crystal & system & functional & remark & solute-to-nearest-N distance for the B solute [Å] & solute-to-nearest-Co distance for the B solute [Å] & Bader charge of the B solute [e] & volume of the Voronoi polyhedron around the B solute [Å3] \\
\hline
B20 CoSi(001)/TiN(111) CSL heterointerface (N-terminated TiN) with interstitial B & ground-state solute site, one solute per 1.15 nm² of interface, lattice-matched at 6:15 surface cells with a 0° twist, TiN strained by 1.5% and -2.4% & DFT (r2SCAN) & an idealized interface, with no sites tried inside the TiN; r2SCAN probably overstates its magnetism; may not be fully relaxed; the host has moments that may be an artifact; the interface was relaxed in a higher electronic state & 1.40 & 1.86 & 0.64 & 8.2 \\